DFT results

Within PBE, cubic K2LiNiH6 in No. 225 is found to have a cell volume per atom of 11.8 Å³ per atom.
triclinic NaMnAsPO7 in No. 1 was studied in PBE+U, where its cell volume per atom equals 12.2 Å³ per atom.
Within r2SCAN, tetragonal CsSiBS4 in No. 82 is found to have a cell volume per atom of 26.6 Å³ per atom.
Within r2SCAN, orthorhombic NiMn2Cr2O8 in No. 44 is found to have a cell volume per atom of 10.6 Å³ per atom.